First-principles data

hexagonal Ba2SrCl6 (#189) by EV93 -> electron effective mass 0.68 m_e